Formula, System, Functional, Remark, +2/+1 trap level above the valence band edge of 4H-SiC [eV], +1/0 trap level above the valence band edge of 4H-SiC [eV]
O substituting for C close to the interface of SiO2 with the polar 4H-SiC surfaces, "3.6 Å inside 4H-SiC from interface 2, where its C face (000-1) meets SiO2, site bonded to 4 Si", DFT (r2SCAN), one site in one model; a metastable level in HSE06; the same calculation in HSE06 missed its lab check, 1.08, 0.87